PBEsol run on B20 RuGe, ε_[111] = +2%, uniaxial (remark: without LO-TO splitting) finished: ω_max(Γ) = 300 cm^-1
HSE06+D3(BJ) run on TiSn2S3Se3 (P3m1) (remark: without LO-TO splitting) finished: ω_max(Γ) = 362 cm^-1
PET-OMAD-S (machine-learned potential) run on MgSc2In (Cmcm) (remark: without LO-TO splitting) finished: ω_max(Γ) = 275 cm^-1
r²SCAN run on CdGa4Bi4Se (R3m), on the lattice of CdGa4Sb4Se (remark: without LO-TO splitting) finished: ω_max(Γ) = 250 cm^-1
LDA run on BaSiO3 (Pm-3m), on the lattice of SrSiO3 (remark: without LO-TO splitting) finished: ω_max(Γ) = 633 cm^-1
PBEsol run on LaYPt2B2N2 (P4mm) (remark: without LO-TO splitting) finished: ω_max(Γ) = 1107 cm^-1
r²SCAN run on AlB4N5 (Imm2), ε_biax = +1% in the (001) plane (remark: without LO-TO splitting) finished: ω_max(Γ) = 1151 cm^-1
HSE06 run on MoO3 (P63) (remark: without LO-TO splitting) finished: ω_max(Γ) = 1027 cm^-1; vs experiment: MoO3 (Pnma): highest zone-centre phonon 1004 cm⁻¹ (298 K, b_u Mo-O1 stretch, infrared spectroscopy)
PET-OMAD-S (machine-learned potential) run on SrAuSn3 (I4mm) (remark: without LO-TO splitting) finished: ω_max(Γ) = 171 cm^-1
PET-OMAD-S (machine-learned potential) run on Li3YSc2S3Te3 (P31m), ε_biax = -1.6% in the (10-10) plane (remark: without LO-TO splitting) finished: ω_max(Γ) = 408 cm^-1
PET-OMat-S (machine-learned potential) run on V4W (I4/m) (remark: without LO-TO splitting) finished: ω_max(Γ) = 246 cm^-1
PBEsol run on NbPd2 (Immm) (remark: without LO-TO splitting) finished: ω_max(Γ) = 200 cm^-1
HSE06+D3(BJ) run on CaS2O6 (R3) (remark: without LO-TO splitting) finished: ω_max(Γ) = 1266 cm^-1
PBEsol run on MnFe2Si (Fm-3m), +3.6% shear strain between [110] and [001] (remark: without LO-TO splitting) finished: ω_max(Γ) = 381 cm^-1
LDA run on RbLi2Bi (Fm-3m) (remark: without LO-TO splitting) finished: ω_max(Γ) = 241 cm^-1
PET-MAD-S 1.6 (machine-learned potential) run on D022 TaPd3 (I4/mmm) (remark: without LO-TO splitting) finished: ω_max(Γ) = 212 cm^-1
PBEsol run on In4GaP4As (I-4m2), at 0.5 GPa (remark: without LO-TO splitting) finished: ω_max(Γ) = 337 cm^-1
HSE06 run on Ru3Sn2Si (Cmmm) (remark: without LO-TO splitting) finished: ω_max(Γ) = 322 cm^-1
r²SCAN run on Sn2PbSi (I-42d), ε_[110] = -1%, uniaxial (remark: without LO-TO splitting) finished: ω_max(Γ) = 327 cm^-1
PBEsol run on ordered MgS0.8Se0.2 (R3m) (remark: without LO-TO splitting) finished: ω_max(Γ) = 400 cm^-1
PBEsol run on Cu2GeS3 (Imm2) (remark: without LO-TO splitting) finished: ω_max(Γ) = 386 cm^-1
BEEF-vdW run on TiPtGa (P63/mmc) (remark: without LO-TO splitting) finished: ω_max(Γ) = 277 cm^-1
r²SCAN run on Cs2V2Br5Cl (Amm2) (remark: not the ground state; without LO-TO splitting) finished: ω_max(Γ) = 287 cm^-1
r²SCAN run on In4GaAs4Sb (R3m) (remark: without LO-TO splitting) finished: ω_max(Γ) = 245 cm^-1